Computed values

| formula | space group | method | result |
|---|---|---|---|
| AgIrMg2 | P4/mmm | DFT (r2SCAN) | wavelength of the reflectance dip 430 nm; reflectance at the dip 49 % |
| Ag2NiRhO4 | P2/m | hybrid DFT (HSE06) | maximum absolute site-projected moment within Ni spheres 1.61 μB; maximum absolute site-projected moment within Rh spheres 0.47 μB |
| GaRhRuY2 | Imm2 | DFT (r2SCAN) | wavelength of the reflectance dip 550 nm; reflectance at the dip 45 % |
| Sn2AgTe3 | Immm | r²SCAN+rVV10 | mean atomic volume 28.6 Å3/atom |